Calculations on an O atom (bonded to 2 Ga and 2 Zn at 1.82 to 2.09 Å) in low-density amorphous structure of InGaZnO₄ at 5.53 grams per cubic centimetre (defect-free, melt-quenched sample 3) with LAK on r2SCAN geometries (remark: such values missed their lab check; a learned potential made the glass; the sign means little, as η is near 1) yield an electric quadrupole coupling constant C_Q of the O-17 nucleus of -2.58 MHz.

With DD-PBE0 on HSE06 geometries, we obtain for a pair made of C replacing O and Sn replacing Si in low quartz (silicon dioxide) (charge -1, spin 1/2, about C1 symmetry, nucleus: Si with 3 O at 1.62 to 1.65 Å and 1 C at 1.78 Å, 1.78 Å from the atom with the most spin) a local spin population from Voronoi analysis of 0.038 electrons.